{"compound": "Cu4SiS4", "space_group": "I-42m", "method": "HSE06", "mean atomic volume [A^3/atom]": 18}
{"compound": "Ga2Fe3Ag5S10", "space_group": "Pm", "method": "r2SCAN", "mean atomic volume [A^3/atom]": 21}